(100) BaCrS<sub>2</sub> surface in P4/nmm, #129, 11.4 Å film by r2SCAN meta-GGA → surface energy per unit area 0.65 J m⁻²
(101) Ba<sub>3</sub>Mg<sub>2</sub> surface in P4/mmm, #123, 8.4 Å film by HSE03 (remark: doubtful: it includes the strain energy of another functional's geometry) → surface energy per unit area 0.45 J m⁻²
(11-20) Ba<sub>4</sub>Rh<sub>2</sub>AuZn surface in P-6m2, #187, 11.3 Å film by r2SCAN+rVV10 → surface energy per unit area 0.64 J m⁻²
(001) ScBN<sub>2</sub> surface in C2/m, #12, 4.9 Å film by PET-OMAD-S (machine-learned potential) → surface energy per unit area 0.54 J m⁻²
(010) CrGa<sub>2</sub>Sb<sub>2</sub> surface in Ibam, #72, 17.5 Å film by DFT (PBEsol) → surface energy per unit area 0.50 J m⁻²
Mg2LaZn4 in I4/mmm, (100) surface, 10.4 Å film by DFT (PBEsol) → surface energy per unit area 1.12 J m⁻²
BaAg2GaGe in P4/nmm, (100) surface, 4.5 Å film by PET-OMAD-S (machine-learned potential) → surface energy per unit area 0.72 J m⁻²
(100) Ba<sub>2</sub>CaS<sub>3</sub> surface in Immm, #71, 4.3 Å film by HSE06 hybrid DFT → surface energy per unit area 0.51 J m⁻²
(100) Ti<sub>4</sub>CoCu<sub>3</sub> surface in I4mm, #107, 8.6 Å film by r2SCAN meta-GGA → surface energy per unit area 1.86 J m⁻²
(100) Li<sub>4</sub>OBr<sub>2</sub> surface in I4/mmm, #139, 5.8 Å film by r2SCAN+D3(BJ)-ATM → surface energy per unit area 0.54 J m⁻²
(110) LiGaO<sub>2</sub> surface in I-42d, #122, 9.5 Å film by r2SCAN+D3(BJ)-ATM → surface energy per unit area 1.58 J m⁻²
(001) Ta<sub>2</sub>AlO<sub>6</sub> surface in P4<sub>2</sub>/mnm, #136, 13.4 Å film by vdW-DF2 (remark: doubtful: it includes the strain energy of another functional's geometry) → surface energy per unit area 1.78 J m⁻²
SrLa5In6 in Immm, (001) surface, 8.3 Å film by MACE-MPA-0 (machine-learned potential) → surface energy per unit area 0.68 J m⁻²
V4MnAl in P4/mmm, (110) surface, 8.4 Å film by PET-OMat-S (machine-learned potential) → surface energy per unit area 2.39 J m⁻²
(11-20) ZrTiNb<sub>2</sub>N<sub>4</sub> surface in P3m1, #156, 6.0 Å film by HSE06 hybrid DFT (remark: doubtful: it includes the strain energy of another functional's geometry) → surface energy per unit area 2.57 J m⁻²
(110) PdNiSb surface in F-43m, #216, 6.2 Å film by r2SCAN meta-GGA → surface energy per unit area 1.15 J m⁻²
In3B2PAs4 in Imm2, (100) surface, 5.7 Å film by HSE06 hybrid DFT (remark: doubtful: it includes the strain energy of another functional's geometry) → surface energy per unit area 0.54 J m⁻²
(10-11) Fe<sub>2</sub>Ir<sub>3</sub> surface in R-3m, #166, 4.6 Å film by PET-OMat-S (machine-learned potential) → surface energy per unit area 2.50 J m⁻²
(11-20) Pb<sub>4</sub>SnS<sub>5</sub> surface in R-3m, #166, 4.2 Å film by HSE06 hybrid DFT (remark: doubtful: it includes the strain energy of another functional's geometry) → surface energy per unit area 0.11 J m⁻²
Mg3MoN3 in Cmcm, (001) surface, 6.7 Å film by DFT (PBEsol) → surface energy per unit area 1.03 J m⁻²
Hg2Zn3S5 in Imm2, (100) surface, 7.8 Å film by r2SCAN+SOC (remark: doubtful: it includes the strain energy of another functional's geometry) → surface energy per unit area 0.37 J m⁻²
NbNiAl2 in P4/mmm, (110) surface, 8.0 Å film by HSE06 hybrid DFT (remark: doubtful: it includes the strain energy of another functional's geometry) → surface energy per unit area 1.96 J m⁻²
(11-20) Pt<sub>3</sub>Cu surface in R-3m, #166, 5.4 Å film by AM05 (remark: doubtful: it includes the strain energy of another functional's geometry) → surface energy per unit area 2.52 J m⁻²
VOF in P41212, (001) surface, 7.6 Å film by r2SCAN+D3(BJ)-ATM → surface energy per unit area 1.69 J m⁻²